Computed values

Formula; Symmetry; Method; one-dimensional rms displacement of Rb atoms at 298 K [angstrom]; one-dimensional rms displacement of Cu atoms at 298 K [angstrom]; one-dimensional rms displacement of Cl atoms at 298 K [angstrom]
Cu2Rb3Cl7; Ccce; r2SCAN+rVV10; 0.153; 0.125; 0.146